SnNbZr (space group I4/mmm) was studied in HSE, where its ΔH$_{f}$ equals -0.5 eV/atom.

Within SCAN, IrPdSi (space group F-43m) is found to have a ΔH$_{f}$ of -0.7 eV/atom.

Within HSE, ordered CdGe$_{0.5}$Si$_{0.5}$Sb$_{2}$ (space group I$\bar{4}$) is found to have a ΔH$_{f}$ of 0.0 eV/atom.

ordered Sr$_{0.5}$Ca$_{0.5}$ZnSn (space group P3m1) was studied in DFT-LDA (remark: doubtful: it includes the strain energy of another functional's geometry), where its ΔH$_{f}$ equals -0.6 eV/atom.